A neutral Sc-on-Hf antisite in Sc3HfZn4 (P4/mmm) (32-atom cell) was studied in BEEF-vdW, where its density of states within about 0.4 eV of the Fermi level equals 0.855 states/eV per atom. Within PBEsol, fluorite-type Al₂Au (remark: doubtful) is found to have a density of states within about 0.4 eV of the Fermi level of 0.337 states/eV per atom. A neutral native germanium interstitial (Geᵢ) in ordered La₄Ge₂.₅Sn₀.₅ (I4̄, no. 82) (calculated in a cell of 28 atoms) was studied in r2SCAN+D3(BJ)-ATM+SOC, where its density of states within about 0.4 eV of the Fermi level equals 0.441 states/eV per atom. Within r2SCAN, LaNiRuGe2 (I-4m2) is found to have a density of states within about 0.4 eV of the Fermi level of 0.594 states/eV per atom. ordered Sn₀.₅Ge₀.₅ (P4̄m2, no. 115) was studied in LDA, where its density of states within about 0.4 eV of the Fermi level equals 0.100 states/eV per atom. Silver substituting for zinc (AgZn) (next to 3 In and 6 Sc) in InZnSc (P31m, no. 157) (sublattice concentration 1/9) was studied in PBEsol, where its density of states within about 0.4 eV of the Fermi level equals 0.637 states/eV per atom. Gallium substituting for arsenic (GaAs) in luzonite (Cu₃AsS₄) (sublattice concentration 1/5) was studied in HSE12s, where its density of states within about 0.4 eV of the Fermi level equals 0.325 states/eV per atom. Within r2SCAN, bismuth substituting for cadmium (BiCd) in CdYb₂S₄ (I4₁/amd, no. 141) (sublattice concentration 1/4) (remark: doubtful) is found to have a density of states within about 0.4 eV of the Fermi level of 3.327 states/eV per atom. Within r2SCAN, Ni₉W₄ (R3̄m, no. 166) is found to have a density of states within about 0.4 eV of the Fermi level of 1.101 states/eV per atom. Nb2WMo (P4/mmm) was studied in SOGGA, where its density of states within about 0.4 eV of the Fermi level equals 0.689 states/eV per atom. Within mBEEF, platinum substituting for copper (PtCu) in Cu₂SrSi₂ (I4/mmm, no. 139) (sublattice concentration 1/10) is found to have a density of states within about 0.4 eV of the Fermi level of 0.340 states/eV per atom. Within HSE06, Ga₃InRh₄Zr₄ (Imm2, no. 44) is found to have a density of states within about 0.4 eV of the Fermi level of 0.502 states/eV per atom.